DFT results

r2SCAN predicts that a bromine atom occupying a selenium lattice site (Br_Se) in a sheet of SnZnSSe (25% Br) (remark: doubtful) has an electron affinity (EA) of 4.87 eV.
rVV10 gives the (110) Heusler ScPd₂In surface [Fm3̄m] (4.6 Å film) a surface formation energy of 1.24 J/m².
HSE06 gives neutral niobium on the nickel site (Nb_Ni) in cubic Nb₃Ni [Pm3̄n] (32-atom cell) a density of electronic states g(E) within roughly 0.4 eV on either side of the Fermi level of 0.758 states/eV per atom.
r2SCAN+rVV10 predicts that the (101̄0) trigonal Nb₄Mo₃Ru₂ surface [P3̄m1] (7.7 Å film) has an electron work function of 4.02 eV.
r2SCAN predicts that the (0001) rhombohedral Ni₃Sn₄ surface [R3̄m] (8.7 Å film) has an electron work function of 3.97 eV.
HSE06 gives the (100) surface of KBH4 [P42/nmc] (7.0 Å film) a vertical distance between the film's topmost and bottommost nuclei of 6.584 angstrom and a smallest interatomic separation of 1.221 angstrom.
r2SCAN+SOC gives La6InGe2 [P-62m] an atomic volume of 31.0 Å³/atom.
PBEsol predicts that the (112̄0) Zr₂CS MAX phase surface (5.1 Å film) has an electron work function of 3.43 eV.
r2SCAN+SOC predicts that the (010) orthorhombic ZrPt₆Zn₅ surface [Cmmm] (18.0 Å film) has an electron work function of 4.75 eV.
r2SCAN predicts that tetragonal Zr₄In₂N [I4₁/amd] has a unit cell dimension a of 4.411 angstrom and a lattice constant c of 28.14 angstrom.
r2SCAN+rVV10 gives the (100) orthorhombic ScTaCo₂Bi₂ surface [Pmn2₁] (6.4 Å film) an ionisation energy of 4.18 eV.
r2SCAN gives the (100) tetragonal Ag₂CuSnSe₄ surface [I4̄] (14.7 Å film) a density of electronic states g(E) within roughly 0.2 eV on either side of the Fermi level of 0.540 states/eV per atom.
mTASK gives CoPTe [P213] an electron effective mass m* of 2.62 mₑ.
HSE06 gives the (010) orthorhombic InAl₄As₃Sb₂ surface [Imm2] (4.2 Å film) an average distance from each atom to its closest neighbor of 2.490 angstrom, a vertical distance between the film's topmost and bottommost nuclei of 3.532 angstrom and a smallest interatomic separation of 2.384 angstrom.
r2SCAN predicts that the (100) surface of Nb3N [Pnma] (8.2 Å film) has a density of electronic states g(E) within roughly 0.2 eV on either side of the Fermi level of 0.565 states/eV per atom.
MACE-MPA-0 (machine-learned potential) gives the (100) surface of Mg2Sn2GeO8 [C2/m] (5.0 Å film) a surface formation energy of 0.56 J/m².